formula; system; theory; remark; result
(CH3)3CNH2 adsorbed on the Rh(111) surface with 1.9 preadsorbed Cp ligands per nm²; A = 1.57 nm²; optB88-vdW//rev-vdW-DF2; the same calculation in rev-vdW-DF2 missed its lab check on clean surfaces; adsorbate binding energy (negative = attractive) -1.36 eV
Ni(dmap)2 adsorbed on Ni/Si-terminated NiSi(111) precovered with 7.8 Ni per nm²; 1.54 nm² cell, dmap: 1-dimethylamino-2-propoxide; rev-vdW-DF2; this method missed its lab check on clean surfaces; adsorbate binding energy (negative = attractive) -3.25 eV
RuCp2 adsorbed on bare β-Si3N4(0001); not dissociated, surface concentration 0.67E14 cm-2; RPA+rSE@PBEsol//r2SCAN+rVV10; "not checked against measurements; partly dissociated, with a bond stretched by over 18%; the surface is metastable, as it has a lower form"; electronic adsorption energy ΔE_ads, exothermic negative -3.29 eV
SiH3CH3 adsorbed on Si-terminated TaSi2(10-12) precovered with 6.5 I per nm²; 1.53 nm² cell; rev-vdW-DF2; "this method missed its lab check on clean surfaces; the surface itself rearranges; an adsorbed state may be short-lived"; adsorbate binding energy (negative = attractive) -0.26 eV